Computed values

When neutral $\mathrm{Ti_{Zn}}$ in HfTiZn$_{2}$ (P4/mmm) (32-atom cell, μ$_{i}$ = μ$_{i}$(pure element)) is calculated with r2SCAN+D3(BJ)-ATM, the formation energy E$_{f}$ is 0.73 eV.
We ran r2SCAN+D3(BJ) on neutral $\mathrm{Vac_{Y}}$ (site 2 of 2) in CaY$_{2}$ZrP$_{4}$ (P2/m) (32-atom cell, μ$_{i}$ = μ$_{i}$(pure element)) and found that its formation energy E$_{f}$ is 8.00 eV.
When neutral $\mathrm{Vac_{Cu}}$ in Nb$_{2}$CuC MAX phase (32-atom cell, μ$_{i}$ = μ$_{i}$(pure element)) is calculated with optB86b-vdW (remark: doubtful: it includes the strain energy of another functional's geometry), the formation energy E$_{f}$ is 1.36 eV.
We ran r²SCAN on a neutral W vacancy in WCo3Ni4 (I4/mmm) (32-atom cell, from the pure elements) and found that its formation energy E$_{f}$ is 1.32 eV.
When a neutral Pd vacancy in SrPd2ZnGa (I-4m2) (25-atom cell, from the pure elements) is calculated with r2SCAN+SOC (remark: doubtful: it includes the strain energy of another functional's geometry), the formation energy E$_{f}$ is 1.56 eV.
When neutral $\mathrm{Vac_{Pt}}$ (12-fold site) in Ca$_{3}$Pt$_{6}$PdB$_{2}$ (C2/m) (36-atom cell, μ$_{i}$ = μ$_{i}$(pure element)) is calculated with rVV10 (remark: doubtful: it includes the strain energy of another functional's geometry), the formation energy E$_{f}$ is 1.92 eV.
When neutral $\mathrm{Ar_{i}}$ in La$_{2}$SnI$_{2}$ (P$\bar{3}$m1) (35-atom cell, μ$_{i}$ = μ$_{i}$(pure element)) is calculated with rVV10, the formation energy E$_{f}$ is 0.80 eV.
We ran r2SCAN+rVV10 on neutral $\mathrm{Vac_{F}}$ (site 1 of 2) in LiH$_{2}$AsOF$_{6}$ (Imma) (44-atom cell, μ$_{i}$ = μ$_{i}$(pure element)) and found that its formation energy E$_{f}$ is 4.30 eV.
We ran GGA-PBEsol on neutral $\mathrm{Fe_{Ni}}$ (site 3 of 3) in FeNi$_{7}$ (P4/mmm) (32-atom host supercell, Ni-rich regime) and found that its formation energy E$_{f}$ is -0.04 eV.
When neutral $\mathrm{Vac_{S}}$ (6-fold site) in BaLaAgS$_{3}$ (P2$_{1}$/m) (24-atom cell, μ$_{i}$ = μ$_{i}$(pure element)) is calculated with HSE (remark: doubtful: it includes the strain energy of another functional's geometry), the formation energy E$_{f}$ is 3.59 eV.
We ran r²SCAN on neutral $\mathrm{As_{Hg}}$ in HgSnAs$_{2}$ (I$\bar{4}$2d) (32-atom cell, μ$_{i}$ = μ$_{i}$(pure element)) and found that its formation energy E$_{f}$ is 1.50 eV.
When neutral $\mathrm{Zn_{Sc}}$ in ScZn$_{2}$Ge (P4/mmm) (32-atom cell, μ$_{i}$ = μ$_{i}$(pure element)) is calculated with r²SCAN, the formation energy E$_{f}$ is 3.28 eV.
We ran HSE on a neutral La vacancy (14-fold site) in La3Rh2In3 (P-1) (32-atom cell, from the pure elements) (remark: doubtful: it includes the strain energy of another functional's geometry) and found that its formation energy E$_{f}$ is 2.79 eV.
We ran r2SCAN+rVV10 on neutral $\mathrm{Vac_{Fe}}$ (next to 6 Co and 6 Ni) in Fe$_{2}$Co$_{2}$PtNi$_{3}$ (Pmm2) (32-atom cell, μ$_{i}$ = μ$_{i}$(pure element)) (remark: doubtful: it includes the strain energy of another functional's geometry) and found that its formation energy E$_{f}$ is 2.49 eV.
We ran SevenNet-l3i5 (machine-learned potential) on neutral $\mathrm{Vac_{Zn}}$ (site 2 of 6) in Zn$_{6}$S$_{4}$SeTe (Cm) (36-atom cell, μ$_{i}$ = μ$_{i}$(pure element)) and found that its formation energy E$_{f}$ is 1.80 eV.
When neutral $\mathrm{Ca_{Au}}$ in CaAuAl (Pnma) (24-atom cell, μ$_{i}$ = μ$_{i}$(pure element)) is calculated with BEEF-vdW (remark: doubtful: it includes the strain energy of another functional's geometry), the formation energy E$_{f}$ is 3.60 eV.
We ran LAK on neutral $\mathrm{Na_{Li}}$ in NaLiBa$_{2}$H$_{6}$ (P4/mmm) (40-atom cell, μ$_{i}$ = μ$_{i}$(pure element)) (remark: doubtful: it includes the strain energy of another functional's geometry) and found that its formation energy E$_{f}$ is 0.76 eV.
We ran optPBE-vdW on neutral $\mathrm{Vac_{Ga}}$ (site 2 of 3) in La$_{2}$PtZn$_{3}$Ga$_{4}$ (P$\bar{4}$m2) (40-atom cell, μ$_{i}$ = μ$_{i}$(pure element)) (remark: doubtful: it includes the strain energy of another functional's geometry) and found that its formation energy E$_{f}$ is 1.21 eV.
We ran MACE-MPA-0 (machine-learned potential) on neutral $\mathrm{Vac_{Ga}}$ in InGaNAs (Pmm2) (32-atom cell, μ$_{i}$ = μ$_{i}$(pure element)) (remark: doubtful: it relaxed to a cell whose proportions differ from the given one's by over 8%) and found that its formation energy E$_{f}$ is 1.89 eV.
We ran r2SCAN+rVV10 on neutral $\mathrm{Co_{V}}$ in V$_{2}$Co$_{2}$Au (P4/mbm) (30-atom cell, μ$_{i}$ = μ$_{i}$(pure element)) (remark: doubtful: it includes the strain energy of another functional's geometry) and found that its formation energy E$_{f}$ is 0.49 eV.
When neutral $\mathrm{O_{i}}$ in MgRh$_{2}$Al (Fm$\bar{3}$m) (32-atom cell, μ$_{i}$ = μ$_{i}$(pure element)) is calculated with MS-PBEl (remark: doubtful: it includes the strain energy of another functional's geometry), the formation energy E$_{f}$ is 0.56 eV.
We ran mBEEF on neutral $\mathrm{Vac_{Ti}}$ (site 2 of 3) in Ti$_{6}$TaAlC$_{4}$ (P$\bar{6}$m2) (48-atom cell, μ$_{i}$ = μ$_{i}$(pure element)) (remark: doubtful: it includes the strain energy of another functional's geometry) and found that its formation energy E$_{f}$ is 5.10 eV.
We ran rMS-RPBEl on neutral $\mathrm{Ag_{Au}}$ (next to 1 Ag and 7 In) in Au$_{3}$Ag$_{2}$In$_{4}$ (P3m1) (36-atom cell, μ$_{i}$ = μ$_{i}$(pure element)) (remark: doubtful: it includes the strain energy of another functional's geometry) and found that its formation energy E$_{f}$ is 0.73 eV.
When neutral $\mathrm{C_{i}}$ in ScCu$_{5}$Ga$_{7}$ (C2) (26-atom cell, μ$_{i}$ = μ$_{i}$(pure element)) is calculated with r²SCAN, the formation energy E$_{f}$ is 2.90 eV.